formula  case  theory  remark  result
otherwise H-covered Si(110)  band of the bend of SiH bonded to three Si (4 modes per cell) at the reacting site before the step AsH3(g) → AsH2* + H* (at two bonded surface atoms (bare Si and bare Si)), 1.3 nm² cell  rev-vdW-DF2  not checked against measurements  infrared intensity (per cell, field normal to the surface) 2.2 km/mol
amorphous SiO2 with 4.1 OH per nm²  band of the bend of OH bonded to Si (mixed with the Si-O stretch of OH bonded to Si; motion of the slab's own bonds; the lower in wavenumber of 2 such; one mode per cell) at the reacting site before the step O-H* + Si2Cl6 → O-Si(SiCl3)Cl2* + HCl (SiCl3 = trichlorosilyl), 1.5 nm² cell  PBEsol  not checked against measurements; one small patch, and a learned potential made the glass; less sure, as it couples to atoms that were held; rough, from few k-points  infrared intensity (per cell, summed over both in-plane directions) 380 km/mol